First-principles data

With LAK on r²SCAN geometries, we obtain for a Zn atom (bonded to 4 O at 1.90 to 1.99 Å) in amorphous In-Ga-Zn oxide (In:Ga:Zn = 5:1:3) (defect-free, quenched sample 6) (remark: such values missed their lab check; a learned potential made the glass) a C_Q(⁶⁷Zn) of -16.2 MHz. With r²SCAN+rVV10, we obtain for the reaction In(CH3)2* → InCH3* + CH3* (decomposition of an adsorbed fragment; the group's CH3 moves to a surface Al atom that is three or more bonds from its site, and its In atom bonds to a surface N atom that is two bonds from its site) at two bonded surface atoms (Al-H and N-In(CH3)2) on otherwise clean AlN(10-10) (cell area 1.23 nm²) (remark: this method missed its lab check on barriers; the saddle may be that of another motion) an energy barrier of 0.09 eV and a barrier ΔE‡ to the back reaction of 0.44 eV. With PBEsol on HSE06 geometries, we obtain for a defect pair of a S-for-O substitution and a Nb-for-Hf substitution in m-HfO<sub>2</sub> (charge state 0, total spin 1/2, O site with CN = 3 (avg. O–Hf 2.08 Å), point group ≈ C1) a total hafnium spin population of 0.09 electrons, a total niobium spin population of 0.66 electrons, a total oxygen spin population of 0.22 electrons and a total sulfur spin population of 0.03 electrons. Calculations on single Zr atom on suspended single-layer 1H-MoSe<sub>2</sub> with one V_Se in the top face with HSE06+rVV10 on r²SCAN+rVV10 geometries (remark: not checked against measurements; from below, a trap on the path costs more to leave; the highest hop lies on one face, not in the crossing; assumes that the spin changes freely) yield a through-sheet diffusion barrier from above, starting at the landing site of 4.30 eV and a through-sheet diffusion barrier from below, starting at the landing site of 0.62 eV. Calculations on a Cl atom (in Cl3Zr; bonded to Zr; accepting an H bond from O) of the adsorbed product of the step O-H* + ZrCl4 → O-ZrCl3* + HCl on hydroxylated β-Ga2O3(010), with 5.8 terminal OH and 5.8 bridging OH per nm² (coverage 0.73 per nm²) with r²SCAN ΔSCF on r²SCAN+rVV10 geometries (remark: its lab check passed, but had no case like this; the product may have lower forms) yield a BE(Cl 2p3/2) relative to E<sub>vac</sub> of the surface prior to adsorption (single-line experimental calibration) of 203.88 eV. With r²SCAN on r²SCAN+rVV10 geometries, we obtain for reacted BCl3 (split into BCl2 (on O and Zn) and Cl (on Zn)) on bare (10-10) facet of hexagonal wurtzite ZnO (surface concentration Γ = 0.75 nm⁻²) (remark: other products may be lower) an E<sub>vac</sub>(with adsorbate) − E<sub>vac</sub>(without adsorbate) of 0.12 eV. Calculations on one N2 molecule in amorphous TiSi2O6 (at one cell's lowest site, centred 3.01 Å from the nearest atom of the undisturbed glass, closest contact N to O 2.95 Å) with r²SCAN+rVV10 (remark: not checked against measurements; a learned potential made the glass) yield an incorporation energy relative to the isolated gas species (negative if bound) of -0.28 eV and a vibrational zero-point contribution to the solution energy E<sub>sol</sub> of 0.03 eV. Calculations on the V_O–C complex in O2 Ru1 in P4<sub>2</sub>/mnm with PBEsol on rescaled r²SCAN geometries (remark: not checked against measurements; run without spin, though r2SCAN would give the crystal moments) yield a log₁₀(N<sub>vac</sub>/N<sub>host</sub>) for a trapped C fraction of 0.5 at T = 100 °C of -42.6, a log₁₀(N<sub>vac</sub>/N<sub>host</sub>) for a trapped C fraction of 0.5 at T = 400 °C of -23.8 and a log₁₀(N<sub>vac</sub>/N<sub>host</sub>) for a trapped C fraction of 0.5 at T = 800 °C of -15.1.